Simulation summary

Formula; Space group; Case; Theory; Remark; Surface energy per unit area [J m⁻²]
MoGeSi(100) surface; I4mm, tetragonal; 11.4 Å thick layer; PW91; doubtful: it includes the strain energy of another functional's geometry; 2.20
intermetallic NbMo5(100) surface; P2/m, monoclinic; 8.3 Å thick layer; DFT (PBE); -; 3.10
Li2SnN2; P-3m1; (11-20) surface, 8.1 Å film; PBE+D3(BJ); doubtful: it includes the strain energy of another functional's geometry; 1.92
cadmium zinc telluride CdZnTe2; R3m, rhombohedral; (11-20) facet, 6.8 Å thick layer; MACE-MPA-0 (machine-learned potential); -; 0.17
KO3Cl phase II(11-20) surface; R3m, rhombohedral; 17.1 Å thick layer; r2SCAN+D3(BJ); -; 0.27
Si5C(100) surface; Imm2, orthorhombic; 3.5 Å thick layer; WC; doubtful: it includes the strain energy of another functional's geometry; 1.17
LiNbO3-type LiTaO3(11-20) surface; -; 10.3 Å thick layer; DFT (PBE); doubtful: it includes the strain energy of another functional's geometry; 1.14
Ta2CS(11-20) surface; R-3m, rhombohedral; 11.3 Å thick layer; DFT (PBEsol); -; 2.33